Calculated properties

Q: What does r²SCAN give for CsPd2As2 (C2/m) (metal: Cs)?
A: The reduction limit V_red (vs. Cs) is 0.60 V, the theoretical Cs capacity of the first reduction plateau is 32 mAh/g, the V_ox vs. Cs is 1.40 V and the Cs capacity of the first oxidation step is 54 mAh/g.